First-principles data

A C atom (in C2F3O2; bonded to 3 F and C) of the adsorbed product of the step OH* + CF3COOH → O2CCF3* + H2O on hydroxylated m-ZrO2(-111) slab with 4.5 bridge-bonded OH per nm² of surface (adsorbed at a surface density of 0.75 × 10¹⁴ per cm²) was studied in r2SCAN+rVV10 (remark: the product may have lower forms), where its length of the shortest carbon–fluorine bond equals 1.33 Å, its d_max(C–F) equals 1.35 Å, its bond length d(C-C) equals 1.55 Å and its height above the topmost non-hydrogen atom of the adsorbate-free surface equals 2.6 Å.

the gas-phase dissociative electron attachment e⁻ + Al(vinyl)Cl2 → AlCl2 + C2H3⁻ was studied in r2SCAN-D4//ωB97X-D3(BJ) (remark: not checked against measurements), where its thermochemical threshold at 0 K equals 3.16 eV.

Within B3LYP-D4/C-PCM, the second intermediate in the aqueous cleavage of the Si-O bond of Si(OSiH3)F2-OSiH3 (a cluster model of SiO2) by HF2⁻ with NH4⁺ (3 further explicit waters, etchant at 1 mol/L, its parts already together, associative path; at this point: adduct) is found to have a d(Si–O) for the bond to the leaving group of 1.905 Å.

a free pair of neutral bromine and krypton atoms (μ < 0 if Kr is δ−, lowest-energy electronic solution found) was studied in scalar-relativistic r2SCAN, where its μ(R = 2.2 Å) equals 2.12 D, its μ(R = 2.4 Å) equals 2.00 D, its μ(R = 2.6 Å) equals 1.74 D, its μ(R = 2.8 Å) equals 1.43 D and its μ(R = 3 Å) equals 1.10 D.

Within transition-state theory with Eckart tunneling on PW6B95-D3(BJ)//ωB97X-D3(BJ), the vapor-phase ligand metathesis of SiCl4 with Al(CH3)3 giving SiCl3CH3 and Al(CH3)2Cl (remark: not checked against measurements) is found to have a log10 k_HPL at 100 °C (k in cm³/molecule/s) of -24.7, a log10 k_HPL at 200 °C (k in cm³/molecule/s) of -22.7, a log10 k_HPL at 300 °C (k in cm³/molecule/s) of -21.3 and a log10 k_HPL at 400 °C (k in cm³/molecule/s) of -20.3.

Within transition-state theory on ωB97M-V//r2SCAN+rVV10, the reaction C6H15Si* + H2 → C6H16Si + H* at a full inhibitor layer of butyl(dimethylamino)dimethylsilane (bound by SiMe2(nBu)(NMe2) + H* → SiC6H15* + C2H7N; 0.7 per nm²) on methylated amorphous SiO2 (a model of SiOCH), with 2.8 Si-CH3 and 1.4 OH per nm² (1.45 nm² cell, gas at 10 Pa) (remark: r2SCAN+rVV10 missed its lab check on layers' densities and losses; one patch of a glass that a learned potential made; the slab may have a lower form) is found to have an Arrhenius Ea of the reaction from the adsorbed state at 250 °C of 2.69 eV, a log10 of the first-order rate constant for reaction of the adsorbed species, in s⁻¹, at 250 °C of -17.7, a log10 of the back-reaction rate constant in s⁻¹ at 250 °C of -2.8, an Arrhenius activation energy for desorption of the gaseous product at 250 °C of 0.54 eV, a log10 of the rate coefficient for desorption of the gaseous product in s⁻¹ at 250 °C of 12.4 and a log10 γ (γ = reaction probability per collision) at 250 °C of -28.9.

Within r2SCAN meta-GGA, Zn at the Σ11 (113)[1-10] symmetric tilt grain boundary in fcc Rh (substituting on the most open Rh site, one solute atom per 0.84 nm²) (remark: this method missed its lab check) is found to have a solute binding energy relative to a substitutional site in bulk Rh, negative if bound of -0.10 eV.

Al(C2H5)2Cp adsorbed on Al/Sc-terminated Al3Sc(111) was studied in rev-vdW-DF2, where its minimum Al(ads)-Al(surf) bond distance equals 2.64 Å, its smallest bond length between Al of the adsorbate and Sc of the surface equals 2.95 Å, its smallest bond length between C of the adsorbate and Sc of the surface equals 2.46 Å, its smallest bond length between H of the adsorbate and Sc of the surface equals 2.23 Å, its smallest bond length between C of the adsorbate and Al of the surface equals 2.16 Å and its length of the longest Al-C bond within the adsorbed species equals 2.35 Å.

Within transition-state theory on r2SCAN+rVV10, the reaction Al-O + H2O → Al-OH + H-O of one molecule with one Al-O bond in HfAl2O5 glass (for a representative 1.75 Å bond between the Al under attack (bound to 4 O) and the leaving-group O (bound to 1 Al and 2 Hf, at 96° and 126° to the bond)) (remark: not checked against measurements; a learned potential made the glass; other bonds change too; may be several orders of magnitude too high; the search is unsure in glasses with a metal; the attacked bond doesn't fully break; no tunnelling or back reaction) is found to have a log10(k/s⁻¹) at 25 °C, with the molecule already next to the bond of 0.5.

Within HSE06 hybrid DFT, tetragonal Hf0.5Zr0.5O2:Sn (P42/nmc, Sn at 12.5% of cations) (unstressed, disorder represented by a single Hf14Zr14Sn4O64 quasirandom cell) (remark: the same calculation in r2SCAN+rVV10 missed its lab check; the tetragonal cell is distorted, and is tetragonal only on average) is found to have a mean strain-clamped static permittivity, electronic plus ionic of 40.8, a lowest principal low-frequency permittivity at constant strain, electronic plus ionic of 17.4, an intermediate principal static dielectric constant at constant strain of 51.9 and a largest eigenvalue of the static dielectric tensor at fixed strain of 53.2.

Within HSE06 hybrid DFT, one H atom captured in an O vacancy in a-InGaZnO_x (In:Ga:Zn = 3:2:1) (averaged across sites) (remark: a learned potential made the glass; not checked against measurements) is found to have a ΔE per H for filling the vacancy from H2(g), q = 0 (empty) → +1 (filled), EF = E_CBM (negative = favorable) of -0.47 eV and a ΔE per H for filling the vacancy from H2(g), q = +2 (empty) → +1 (filled), EF = E_CBM (negative = favorable) of -0.25 eV.

A Zn atom (bonded to 4 O; 3.87 Å from the defect) (the lower in coupling of 2 such) at an O vacancy holding two H (charge 0; as two H on metals; the missing O was bonded to 1 Ga and 2 Zn; nearest metals Zn at 1.8 Å, Zn at 1.9 Å, Ga at 2.4 Å, Zn at 3.3 Å and Ga at 3.3 Å) in a-InGaZnO (In:Ga:Zn = 1:1:4) was studied in r2SCAN meta-GGA (remark: such values missed their lab check; a learned potential made the glass; the sign means little, as η is near 1), where its ⁶⁷Zn NMR quadrupolar coupling parameter C_Q equals -21.7 MHz and its asymmetry parameter η of the electric field gradient tensor equals 0.96.

A recoiling C atom in silicon carbide (P63mc, no. 186) (4H polytype, PKA on one of the inequivalent sites with 4 Si nearest neighbors, 192-atom supercell at 0 K, recoil along [-0.03 -0.97 1 0.8], 57° from the direction to a bonded neighbor, impact parameter 1.6 Å with the Si atom 4.1 Å ahead) was studied in r2SCAN molecular dynamics (remark: not checked against measurements), where its displacement threshold Td for residual damage of any type equals 21.6 eV and its threshold displacement energy for Frenkel pair formation (not necessarily involving the struck atom) equals 21.6 eV.

Within HISS, oxygen vacancy in amorphous InGaZnO4 (cooling rate 3 K/ps) (realization no. 5 of the 168-atom cell) (remark: a learned potential made the glass; not checked against measurements) is found to have a (+2/0) charge transition level below the conduction band minimum, between the most stable site of each charge state of 0.02 eV.

the Σ55 (756)[11-2] symmetric tilt grain boundary in fcc Cu was studied in r2SCAN meta-GGA (remark: this method missed its lab check), where its EGB equals 0.733 J/m² and its V_exc per unit area equals 0.20 Å.

Within RPBE, O at the coincidence interface of Cu(111) with O-terminated α-Al2O3(0001) (one impurity atom per 0.72 nm², near-coincidence match of 13:4 surface cells, in-plane rotation 13.9°, misfit accommodated by straining Al2O3 -4.2% and -4.2%) (remark: not checked against measurements; an idealized interface, with no sites tried inside the Al2O3; the host has moments that may be an artifact) is found to have a ΔE_seg for the lowest-energy segregation site, bulk Cu interstitial reference (negative = attractive) of -1.02 eV.